{"compound": "Al2GaP2As", "space_group": "P3m1", "method": "PBE+D3(BJ)", "calculated band gap [eV]": 1.2}
{"compound": "ZrSiC2", "space_group": "R3m", "system": "+2.25% uniaxial strain along [0001], other dimensions held", "method": "DFT-r2SCAN", "static dielectric constant": 19}
{"compound": "TiO2", "space_group": "P3121", "method": "DFT-PBE", "mean electronic relative permittivity": 3.658, "long-wavelength refractive index (mean over directions)": 1.913, "birefringence (extraordinary less ordinary index)": 0.036, "expt.": "TiO2 (phase not stated): refractive index = 2.7 (in the visible); TiO2 (rutile, P42/mnm): electronic permittivity = 7 (single crystal, direction not clearly stated), size of the birefringence = 0.287 (mean value)"}
{"compound": "BiSb3Se3Te3", "system": "nanosheet, +1% uniaxial strain in its plane, at right angles to a shortest lattice vector", "method": "PBE+D3(BJ)", "remark": "doubtful", "ionization energy [eV]": 5.7}
{"compound": "ScHf2TaO8", "space_group": "I-4", "system": "+3% biaxial strain in the (001) plane, other dimensions held", "method": "DFT-PBEsol", "calculated smallest direct gap [eV]": 3.763}
{"compound": "Au2MnO3", "space_group": "Pmmn", "method": "PBE+U", "largest spin moment on one atom [μB]": 4.620}
{"compound": "HgCl2", "system": "nanosheet", "method": "GLLB-SC", "calculated band gap [eV]": 4.5}
{"compound": "NbCo", "space_group": "Pm-3m", "method": "AM05", "net magnetic moment [μB/atom]": 0.0}
{"compound": "Hf3TiO8", "space_group": "P2/m", "system": "at 3 GPa", "method": "WC", "mean electron effective mass [m_e]": 1.52}
{"compound": "LaRhSn", "space_group": "P-62m", "method": "PET-OMat-S (machine-learned potential)", "volume [Å³/atom]": 23}
{"compound": "Na3LiBrCl3", "space_group": "Ima2", "method": "DFT-r2SCAN", "calculated band gap [eV]": 4.9}
{"compound": "MgCdW2O8", "space_group": "P2", "method": "RPBE", "calculated band gap [eV]": 3.2}
{"compound": "YNbO4", "space_group": "Cmmm", "method": "MACE-MPA-0 (machine-learned potential)", "bulk modulus [GPa]": 161}
{"compound": "CdAuAlO4", "space_group": "R3m", "system": "on the lattice of ZnAuAlO4", "method": "DFT-PBEsol", "calculated band gap [eV]": 0.0}
{"compound": "FeCoNi2", "space_group": "R3m", "method": "MACE-MPA-0 (machine-learned potential)", "elastic constant C11 [GPa]": 328.3, "elastic constant C12 [GPa]": 147.4, "elastic constant C13 [GPa]": 88.99, "elastic constant C33 [GPa]": 375.6, "elastic constant C44 [GPa]": 40.01}
{"compound": "AlB2-type NbB2", "method": "DFT-PBEsol", "density of states within about 0.2 eV of the Fermi level [states/eV per atom]": 0.338, "mean Fermi velocity [10⁵ m/s]": 8.260, "shear modulus (Hill average) [GPa]": 223.8, "Young's modulus (Hill average) [GPa]": 538.8, "elastic constant C11 [GPa]": 629.3, "elastic constant C12 [GPa]": 117.2, "expt.": "Young's modulus = 637 GPa (ε, AlB2 type)"}